Calculated properties

r2SCAN+rVV10 run on surface-hydroxylated m-HfO2(-111) (2.3 OH_t and 2.3 OH_br per nm²), F atom (in F5W; bonded to W; F-W 1.84 Å) of the adsorbed product of the step O-H* + WF6 → O-WF5* + HF, coverage = 0.76/nm2 (remark: the product may have lower forms) finished: vertical offset Δz from the highest non-H atom of the pre-adsorption surface = 2.1 angstrom